[GAM] TiIr intermetallic (Cmmm, #65): polycrystalline transverse sound velocity = 2.743 km s⁻¹, elastic-constant Debye temperature TD = 370.2 K
[r²SCAN] Mg4Cd2TeSe5 (P1, #1), uniaxially strained by -1% along [001]: strain energy Es = 0.398 meV atom⁻¹, applied uniaxial stress (σ > 0 for tension) = -0.448 GPa
[LDA] Pt4Ni intermetallic (C2/m, #12): magnetic moment = 0.2 Bohr magnetons per atom
[r²SCAN] Sr2Bi3 intermetallic (Immm, #71) (remark: without LO-TO splitting): maximum zone-center phonon frequency (no LO-TO splitting) = 124 cm^-1